SiC (polytype 3C, space group F-43m, dopant Sb, Si-site dopant occupancy 3.7%, concentration 1.8×10²¹ cm⁻³) (periodic impurity array (q = 0), undoped r2SCAN latt. params., site sym. -43m) was studied in r2SCAN (remark: not checked against measurements), where its mean nearest-neighbor distance of Sb equals 2.052 Å, its displacement of Sb from the lattice site equals 0.00 Å and its mean nearest-neighbor distance of the replaced atom in the undoped host equals 1.887 Å.
Within a collision-limit estimate on ωB97M(2)//PBE0-D3(BJ), the gas-phase reaction [LaF3]2 → 2 LaF3 (remark: not checked against measurements) is found to have a log10 of an upper bound on the high-pressure rate constant in s⁻¹ (200 °C) of -6.0, a log10 of an upper bound on the high-pressure rate constant in s⁻¹ (300 °C) of -1.6 and a log10 of an upper bound on the high-pressure rate constant in s⁻¹ (400 °C) of 1.4.
an isolated pair of neutral Cl and Y atoms (lowest electronic state found, spin-unrestricted) was studied in scalar-relativistic CCSD(T) (remark: less sure, as one determinant describes the pair poorly; unlike r2SCAN's), where its net number of unpaired spins (1.1 Å apart) equals 2.
Within DD-RSH-CAM, a substitutional Pt impurity at the Si site in α-quartz silica is found to have an emission width at 300 K (electron capture at charge 0) of 0.86 eV.
hexagonal HfNiGa (P-62m) (r2SCAN-optimized geometry) was studied in LAK + Boltzmann transport with a constant mean free path (remark: the same calculation in r2SCAN missed its lab check; may not be converged; so anisotropic that a polycrystal's value can lie far from the mean; numerically unsure, as it hardly conducts in one direction), where its apparent carrier density from the size of the mean Hall coefficient at 295 K equals 0.198 ×10²² cm⁻³.
cyclo[CH(SiCl3)CHCHCHCH]* → cyclo[CH(SiCl2)CHCHCHCH]* + Cl* on the Si-terminated (10-12) surface of NbSi2 was studied in harmonic transition-state theory on RPBE//rev-vdW-DF2 (remark: the surface itself rearranges), where its log10 of the forward rate constant in s⁻¹ (200 °C) equals -4.1, its log10 of the forward rate constant in s⁻¹ (300 °C) equals -1.0, its log10 of the forward rate constant in s⁻¹ (400 °C) equals 1.1, its log10 of the backward rate constant in s⁻¹ (300 °C, per site at unit coverages) equals -2.4 and its log10 of the reaction probability per collision from the gas (300 °C) equals -20.5.
Within ωB97M-V/SMD//B3LYP-D4 with no outer waters, [Fe(H2O)6]³⁺(aq) + H2PO2⁻(aq) ⇌ [Fe(H2PO2)(H2O)5]²⁺(aq) + H2O (ligand, in any protonation state: hypophosphite) (remark: this method missed its lab check; the method's mean absolute error on like measurements is 8.1 log units) is found to have a log10 of the binding constant at 25 °C of 13.8 and a standard Gibbs energy of reaction at 25 °C of -78.7 kJ/mol.
The reaction O-H* + Zr(NMe2)4 → O-Zr(NMe2)3* + HNMe2 (first ligand exchange) on hydroxylated alpha-Al2O3 (0001) surface with 15.3 bridging OH groups per square nanometre (lateral cell area of 1.37 nm²) was studied in HSE06-D3(BJ)//r2SCAN+rVV10 (remark: not checked against measurements; includes a rearrangement after desorption), where its desorption energy of the gaseous product equals -0.26 eV.